First-principles data

compound	symmetry	case	functional	remark	maximum site-projected spin moment [μ_B]
AuCl2Cs4H	#10	substitutional Se on the Cl site (Se_Cl) (site 1 of 2), 1 in 8	DFT (LDA)	doubtful: differences from other cells or methods may come from unequal k-meshes, smearings or other settings	0.244
rock salt BaO	-	substitutional Ge on the O site (Ge_O), 1 in 27	DFT-r2SCAN	doubtful	1.034